First-principles data

Within r²SCAN on r²SCAN+rVV10 geometries, a surface F atom (bonded to 2 Hf; 0.3 Å below the adsorbate-free surface's top heavy atom; one of 2 alike) beside intact adsorbed MgCp2 on HfO2(-111) (monoclinic, fluorinated, F coverage 18.3 nm⁻²) (coverage 0.76 per nm²) (remark: the surface is metastable, as it has a lower form; partly dissociated, with a bond stretched by over 18%; a bond of the surface opens) is found to have an initial-state Bader charge of F (no core hole) of -0.70 e, a Bader charge of F with the core hole (hole charge included) of 0.00 e and an initial-state ΔBE(F 1s) range across like atoms (max − min) of 0.20 eV.
Within r²SCAN on r²SCAN+rVV10 geometries, an F atom (bonded to 3 Ti of the surface) of reacted MoF6 (split into F4MoO (with O from the slab, on O and Ti) and 2 × F (on Ti)) on clean rutile TiO2(110) (coverage 0.87 per nm²) (remark: other products may be lower) is found to have an initial-state Bader charge of F (no core hole) of -0.77 e, a Bader charge of F with the core hole (hole charge included) of -0.04 e and an adsorbate's uptake of Bader electrons in response to core ionisation (overstates the charge transfer) of 0.16.